{"compound": "BaCaSb (001) surface", "space_group": "P4/nmm, No. 129", "system": "17.6 Å thick film", "method": "vdW-DF2", "surface energy [J/m²]": 0.2}
{"compound": "indium(I) selenide (0001) surface", "space_group": "P6_3/mmc, No. 194", "system": "5.6 Å thick film", "method": "DFT-r2SCAN", "surface energy [J/m²]": 0.2}